First-principles data

## Si_Ga-H complex near the a-SiO2/a-InGaZnO4 interface, in the amorphous InGaZnO4, 2.5 Å away from interface 1
DFT (r2SCAN) results
remark: one site in one model; this method missed its lab check
O-H bond length, charge state +2: 1.005 angstrom
harmonic ν(O-H) at charge state +2: 2974 cm⁻¹
anharmonically corrected O-H stretching frequency, q = +2: 2536 cm⁻¹
harmonic O-D stretching-mode wavenumber in the +2 charge state: 2165 cm⁻¹
O-D local vibrational mode (LVM) frequency with anharmonic correction, charge state +2: 1943 cm⁻¹